Simulation summary

Task: estimate the r²SCAN+rVV10 result for Y-doped rocksalt Al0.67Sc0.33N with 2.08% of the cation sites substituted (σ = 0, single SQS configuration, Al31Sc16YN48).
Answer: volume/cation 19.00 Å³

Q: What does ωB97M-V/SMD//B3LYP-D4 with no outer waters give for [Ti(C6H4O2)(OH)3(H2O)]− in water (distorted octahedral, singlet, ligand bound by 2 phenolic O; ligand, in any protonation state: catecholate)?
A: The HOMO level is -7.496 eV, the E(LUMO) (may correspond to a diffuse state) is 0.761 eV, the continuum solvation free energy ΔG_solv is -295.9 kJ mol⁻¹ and the total dipole moment (COM origin) is 8.32 D.

Task: estimate the BEEF-vdW on rescaled rev-vdW-DF2 geometries result for the F_Mo defect 2.1 Å below the Mo(110) surface (F moves off-site on relaxation) (remark: the same calculation in rev-vdW-DF2 missed its lab check on pure metals; metastable, as the impurity lies over 1 eV lower away from the site).
Answer: ΔE for host + HF(g) → host with F replacing one Mo + ½ H2(g) + Mo(s) 3.78 eV and solute segregation energy (zero at the corresponding site 4.4 Å deep, negative where this site is more stable) -0.05 eV

Task: estimate the HSE06 ΔSCF on r²SCAN geometries result for an In atom (neighbours O at 2.03, 2.13, 2.17 and 2.21 Å; H at 1.78 Å; nearest metal Zn at 3.01 Å; 1.78 Å from the defect) at an O vacancy holding one H (charge +1; as H on metal; the missing O was bonded to 3 In; nearest metals In at 2.0 Å, In at 2.1 Å, In at 2.3 Å, Zn at 3.1 Å and In at 3.1 Å) in non-crystalline InGaZnO4 (remark: not checked against measurements; a learned potential made the glass; without the cell's charged background, about 0.2 eV higher per unit of positive charge).
Answer: core-electron binding energy shift ΔCEBE of In 3d from the In mean in the defect-free film 0.01 eV

Q: What does LAK on r²SCAN geometries give for an H atom (of a hydroxyl; nearest O at 0.985 and 1.91 Å; its O has Zn at 2.12 Å (which has 4 O), In at 2.20 Å (5 O), In at 2.27 Å (4 O)) at interstitial H (charge -1; as a hydroxyl; nearest metals In at 2.5 Å, Zn at 2.7 Å, In at 2.7 Å, In at 2.8 Å and Zn at 3.1 Å) in amorphous InGaZnO_x (In/Ga/Zn molar ratio 3/1/1) (remark: such values missed their lab check, which had only other elements; a learned potential made the glass; it may ionize in a larger cell; metals trap two of the electrons, and in HSE06 such forms are almost never as stable as charge +1)?
A: The C_Q (e²qQ/h) of ²H is 0.234 MHz and the ηQ is 0.03.

Q: What does DFT (PBEsol) give for rutile TiO2 with 1 Al for Ti and 1 P for Ti in 16 formula units (lowest arrangement found, stress-free, space group P1, the ideal rutile cell's axes a ≤ b) (remark: the same calculation in r2SCAN+rVV10 missed its lab check; the rutile cell can't hold a distortion that may lower it; the cell is polar, so this may be a frozen ferroelectric's response; undoped rutile TiO2 comes out much too soft)?
A: The wavenumber of the soft transverse optical phonon polarised along a is 71 cm⁻¹, the soft-mode wavenumber along b is 71 cm⁻¹, the soft-mode frequency ωs in the c direction is 60 cm⁻¹, the soft-mode share of the a-axis lattice permittivity is 0.28, the soft-mode share of the b-axis lattice permittivity is 0.22 and the c-axis soft-mode contribution normalized to the c-axis ionic dielectric constant is 0.65.

Q: What does PBEsol ΔSCF on r²SCAN+rVV10 geometries give for a surface N atom (bonded to Ta, and to C of the adsorbate; 1.6 Å above the adsorbate-free surface's top heavy atom) beside reacted CO (turned into CNO (with N from the slab, on Ta)) on bare cubic TaN(100), distorted (coverage 0.65 per nm²) (remark: its lab check passed, but had no case like this; the thin slab distorts; the surface is metastable, as it has a lower form; includes a rearrangement of the slab; the slab is probably too thin, so it may be 0.4 eV off; other products may be lower)?
A: The N 1s core-electron binding energy (CEBE) from EF on a scale anchored to one measured line is 398.68 eV and the XPS chemical shift of N 1s from the substrate component is 0.04 eV.

Task: estimate the DD-RSH-CAM result for C_Cd in wurtzite cadmium sulfide.
Answer: full width at half maximum of the emission band at 300 K for electron capture at charge +2 0.39 eV

Q: What does ωB97M-V//ωB97X-D3(BJ) give for the gas-phase abstraction reaction of BBr3 with SiCl3 to give BBr2 and SiBrCl3?
A: The molar reaction enthalpy ΔrH at T = 298 K is 32.1 kJ mol⁻¹, the Gibbs free energy change for the reaction at 100 °C and 1 bar is 30.7 kJ mol⁻¹, the Gibbs free energy change for the reaction at 200 °C and 1 bar is 30.4 kJ mol⁻¹, the Gibbs free energy change for the reaction at 300 °C and 1 bar is 30.0 kJ mol⁻¹ and the Gibbs free energy change for the reaction at 400 °C and 1 bar is 29.7 kJ mol⁻¹.

Task: estimate the r2SCAN meta-GGA result for a Zn atom (bonded to 4 O; 3.08 Å from the defect) at interstitial H (charge -1; as H on metal; nearest metals In at 1.8 Å, Zn at 2.3 Å, Zn at 2.7 Å, Zn at 2.9 Å and Zn at 3.0 Å) in amorphous In-Zn oxide (In:Zn = 1:1) (remark: not checked against measurements; a learned potential made the glass; usually not the lowest form at this charge; includes a lasting rearrangement of the glass; without the cell's charged background, about 0.2 eV higher per unit of positive charge; with the core hole its sign may differ).
Answer: initial-state Zn 1s core-level binding energy shift relative to the Zn average in the defect-free film 0.15 eV and ΔEB(Zn 1s, initial state) with respect to the same site in the defect-free cell 0.13 eV

Q: What does HSE06 hybrid DFT give for Ti_Zr in monoclinic zirconia in P2_1/c (charge -2, spin 1, about C1 symmetry, nucleus: Zr with 7 O at 1.98 to 2.32 Å, 3.93 Å from the atom with the most spin)?
A: The Voronoi spin population of the atom is 0.018 electrons, the integrated s spin density inside the atomic PAW sphere is 0.002 electrons and the d-orbital spin population in the atom's PAW sphere is 0.014 electrons.

Task: estimate the PBEsol ΔSCF on r²SCAN+rVV10 geometries result for a C atom (in C13H17HfO; bonded to 3 H and O) of the adsorbed product of the step Si-H* + Hf(MeCp)2Me(OMe) → Si-Hf(MeCp)2(OMe)* + CH4 on hydrogen-passivated Si(100)-2×1 surface with a single H on every dimer atom (adsorption density 0.85 nm⁻²) (remark: not checked against measurements; the product may have lower forms).
Answer: core-level C 1s binding-energy shift (relative to C bonded to 3 H and O in gaseous Hf(MeCp)2Me(OMe)) -0.42 eV

Task: estimate the scalar-relativistic r²SCAN result for the nickel–gold neutral-atom pair in isolation (lowest electronic state found, unrestricted calculation).
Answer: ⟨S²⟩ at 1.4 Å 0.76, ⟨S²⟩ at 1.5 Å 0.76, ⟨S²⟩ at 1.6 Å 0.79, ⟨S²⟩ at 1.8 Å 0.84, ⟨S²⟩ at 2 Å 0.88 and ⟨S²⟩ at 2.2 Å 0.92

Q: What does r2SCAN meta-GGA give for the antiphase boundary with (110) as its boundary plane in indium arsenide in F-43m (after in-plane translation away from the ideal configuration, under 2% in-plane biaxial compression) (remark: not checked against measurements)?
A: The fault energy per unit area is 469 mJ/m².

Task: estimate the r²SCAN+rVV10 result for the etch step (*Ge)(*Si)SiF2 + F(g) → (*Si)SiF3 + *Ge• (F• breaking the Si-Ge back bond, from the Si side; once the site has reacted with 1 F2) on Si0.5Ge0.5(100)(2×1) with one F per dimer atom (site with one Si initially bonded to two F (1.59, 1.59 Å), one Si (2.34 Å) and one Ge (2.38 Å), cell area 1.22 nm²) (remark: not checked against measurements; its electronic state is in doubt; one random arrangement of the alloy).
Answer: energy of the product relative to the separated reactants -4.13 eV

Task: estimate the HSE06 on r²SCAN geometries result for shear displacement by [0001] across the (10-10) plane in aluminum nitride in P6_3mc (slip between atomic layers separated by 1.79 Å) (remark: not checked against measurements; a relaxation didn't converge; the crystal came apart on this path, so it's no barrier to slip).
Answer: unstable stacking energy, atoms relaxed only perpendicular to the fault plane 5327 mJ/m²

Task: estimate the ωB97M-V without VV10//ωB97X-D3(BJ) result for gaseous Mo(NtBu)(NH2) (name: amido(tert-butylimido)molybdenum) (remark: not checked against measurements).
Answer: static isotropic electronic polarizability α_iso 18.3 Å³

Q: What does rev-vdW-DF2 give for CH3O(a) → CH3(a) + O(a) on the Rh(211) facet (remark: not checked against measurements)?
A: The ΔE_rxn (species adsorbed separately) is -0.27 eV.

Task: estimate the B2GP-PLYP-D3(BJ)//ωB97X-D3(BJ) result for the gas-phase dissociative electron attachment e⁻ + GaCl2(dmae) → GaCl2⁻ + dmae (dmae: 2-dimethylaminoethoxo) (remark: not checked against measurements).
Answer: thermochemical onset at 0 K 1.99 eV

Q: What does r²SCAN + transition-state theory with r²SCAN vibrations give for V_Hf in dihafnium silicide in I4/mcm (remark: this method missed its lab check on diffusion in compounds)?
A: The log10 of the defect diffusion coefficient along the c axis in cm²/s at 300 °C is -19.1.

Q: What does LC-ωPBE-D3(BJ)/SMD//B3LYP-D4 give for the HF-aided reaction of Si(NHSiH3)2F-NHSiH3 (SiN cluster model) with liquid water to break the Si-N bond (plus 3 explicit H2O, etchant conc. 1 M, proceeding associatively) (remark: this method missed its lab check; ωB97M-V's Si-N barriers are far below those from measured etch rates)?
A: The Gibbs energy of activation at 25 °C taken as the largest increase from the reactants or any preceding minimum on or off the reaction path is 58.2 kJ mol⁻¹ and the decadic logarithm of the Eyring–Polanyi rate per bond in s⁻¹ at 25 °C with etchant at 1 mol dm⁻³ is 2.6.

Q: What does HSE06-D3(BJ)//r²SCAN+rVV10 give for the etch step (*O)3Si(OH) + HCOOH(g) → (*O)2Si(OCHO)(OH) + *OH (HCOOH breaking the Si-O back bond) on amorphous SiO2 slab terminated with OH at an areal density of 4.1 nm⁻² (at the Si atom initially coordinated to four O atoms at 1.59, 1.62, 1.64 and 1.65 Å, breaking the 1.62 Å bond, 1.45 nm² supercell) (remark: not checked against measurements; one patch of a glass that a learned potential made; one site of one small amorphous model; the surface is metastable, as it has a lower form)?
A: The binding energy of the reactant to the surface (negative if bound) is -0.91 eV, the energy change on forming the product from the separated reactants is 0.48 eV and the product energy relative to the separated reactants at the best site found is -0.98 eV.

Task: estimate the r2SCAN meta-GGA result for the γ-line for a rigid shift of 1/2[1-10] on the (111) plane of zirconium nitride in Fm-3m.
Answer: modulus of the Burgers vector for this slip 3.243 Å

Q: What does PBEsol on r²SCAN geometries give for the hexagonal stacking inclusion, four layers thick, on (111) in indium antimonide in F-43m (both interfaces combined)?
A: The electron potential-energy step across the fault, towards the cation face is -0.010 eV.